Computed values

r2SCAN+rVV10 gives C<sub>8</sub>H<sub>20</sub>N<sub>6</sub>NiS<sub>2</sub> in #2 a B/G ratio of 2.66, a longitudinal speed of sound of 3.78 km s⁻¹, a transverse elastic wave velocity v<sub>t</sub> of 1.89 km s⁻¹, an average speed of sound of 2.12 km s⁻¹, a Θ<sub>D</sub> of 306 K and a minimal lattice thermal conductivity (k<sub>min</sub>) of 0.99 W m-1 K-1. r2SCAN+rVV10 shifted to the HSE06 gap predicts that RbCu<sub>2</sub>I<sub>3</sub> in #62 has a photon energy at which the direct absorption coefficient reaches 1 μm⁻¹ of 3.84 eV, a computed absorption onset relative to the band gap of 0.23 eV, a photon energy at which the direct absorption coefficient reaches 10 μm⁻¹ of 4.36 eV, a linear absorption coefficient (direct transitions, 589 nm) of 0.00 per μm and an ideal PCE at 0.5 μm absorber thickness (direct transitions only) of 0.4 %. r2SCAN+rVV10 predicts that C<sub>8</sub>H<sub>18</sub>N<sub>2</sub>O<sub>4</sub> in #12 has a mass per unit volume of 1.36 g cm⁻³. HSE06 gives C4H12CuN2O4 in P21/c a max. abs. magnetic moment per Cu atom (within atomic spheres) of 0.71 μ_B. r2SCAN gives FeCu<sub>2</sub>Al<sub>3</sub> in #65 a first-neighbor distance r(Fe–Al) of 2.49 Å and a first-neighbor distance r(Cu–Al) of 2.51 Å. r2SCAN gives LaYCuSi<sub>3</sub> in #69 an electric field gradient V<sub>zz</sub> at Cu of 0.81 ×10²¹ V/m², an asymmetry parameter η of the Cu EFG tensor of 0.35, a Cu quadrupolar coupling constant C<sub>Q</sub> (absolute value) of 4.30 MHz and a highest nuclear quadrupole resonance frequency of copper of 2.19 MHz. r2SCAN predicts that FrLa(SeO4)2 in P-3 has a m<sub>h</sub> (∥ ab) of 5.8 m0 and a c-axis hole mass m<sub>h</sub>,c of 5.3 m0. r2SCAN predicts that PaTc2Ga in P4/mmm has a Ga quadrupolar coupling constant C<sub>Q</sub> (absolute value) of 12.3 MHz and a highest nuclear quadrupole resonance frequency of gallium of 6.14 MHz.